Simulation summary

At the HSE06 level, magnesium at the sodium position in Na4TcO5 [#79] (1 out of 12) (remark: doubtful: the cells may be in different spin or electronic states, so their differences needn't come from the stated change) shows a density of states within about 0.4 eV of the Fermi level of 0.240 states/eV per atom.
At the PBEsol level, carbon at the nitrogen position (site 5 of 8) in W2Mo5CrN8 [#156] (4.17% C-doped) shows a density of states within about 0.4 eV of the Fermi level of 0.461 states/eV per atom.
At the r2SCAN level, Pd3Se4 [#2] shows a density of states within about 0.4 eV of the Fermi level of 0.463 states/eV per atom.
According to PBEsol, I substituting for Te in Ag2ZnGeTe4 [I-42m] (1 in 16) has a density of states within about 0.4 eV of the Fermi level of 0.241 states/eV per atom.
At the HSE12s level, a neutral copper-on-ruthenium antisite defect in Ru2NiCu [#123] (simulation box of 36 atoms) shows a density of states within about 0.4 eV of the Fermi level of 0.717 states/eV per atom.
At the PBEsol level, a neutral silicon-on-tin antisite defect (next to 1 Ge, 1 Si and 2 Sn) in Sn5Ge4Si3 [#8] (simulation box of 36 atoms) shows a density of states within about 0.4 eV of the Fermi level of 0.161 states/eV per atom.
At the mBEEF level, ZrPtAl [#190] shows a density of states within about 0.4 eV of the Fermi level of 0.448 states/eV per atom.
At the r2SCAN level, TiNb2SiGe5 [C2] shows a density of states within about 0.4 eV of the Fermi level of 0.297 states/eV per atom, a shear modulus (Hill average) of 119.6 GPa, a Young's modulus (Hill average) of 283.4 GPa, an energy of mixing from TiNb2Ge6 and TiNb2Si6 in the C222 structure of 11.38 meV/atom, a Poisson's ratio (Hill average) of 0.185 and a longitudinal speed of sound in a polycrystal of 6.498 km/s.
According to SG4, Hf3Nb2Mo3C4 [P3m1] has a density of states within about 0.4 eV of the Fermi level of 0.700 states/eV per atom.
According to SCAN+rVV10, Ba2Sr4Bi3O2 [#139] has a density of states within about 0.4 eV of the Fermi level of 0.581 states/eV per atom.
According to PBEsol, Ti substituting for La in SrLaNiO4 [Cmcm] (1 in 4) has a density of states within about 0.4 eV of the Fermi level of 0.234 states/eV per atom, a spin polarisation near the Fermi level of -10.65 %, a net spin moment of the cell of 1.754 μB and a largest spin moment on one atom of 0.862 μB.
According to HSE06, bismuth at the tin position in YRh3Sn2 [#183] (1 out of 12) has a density of states within about 0.4 eV of the Fermi level of 0.233 states/eV per atom.